First-principles data

When ZrAgZnC2 [#119] is calculated with revPBE, the N(E) within ~0.2 eV of EF is 0.438 states/eV per atom.

We ran vdW-DF-cx on Cs2CuF6 [#225] (uniaxial [111] strain of -3%) and found that its N(E) within ~0.2 eV of EF is 0.943 states/eV per atom and its largest single-site spin moment (m_max) is 0.000 μB.

We ran SCAN on delta-NbNi3 and found that its N(E) within ~0.2 eV of EF is 0.612 states/eV per atom.

When CaAg3 [I4/mmm] is calculated with GGA-PBE, the N(E) within ~0.2 eV of EF is 0.423 states/eV per atom and the mean Fermi speed is 7.766 10⁵ m/s.

We ran vdW-DF-C09 on PtPdNi2Ge4 [Pm] and found that its N(E) within ~0.2 eV of EF is 0.307 states/eV per atom.

We ran GGA-PBE on SrSnS3 [Amm2] and found that its N(E) within ~0.2 eV of EF is 0.253 states/eV per atom.

We ran revPBE on Gd3AlB [#221] (in the Gd3AlC lattice) and found that its N(E) within ~0.2 eV of EF is 0.906 states/eV per atom, its spin polarisation in the vicinity of the Fermi level is -63.76 % and its largest single-site spin moment (m_max) is 7.243 μB.

We ran GGA-PBE on ordered Ta0.5Nb0.5Co3 [#123] (+2.4% biaxial strain in (100), no Poisson relaxation) and found that its N(E) within ~0.2 eV of EF is 1.127 states/eV per atom, its strain-induced change in total energy is 21.49 meV/atom and its average of the two in-plane principal stresses (tension taken as positive) is 11.55 GPa.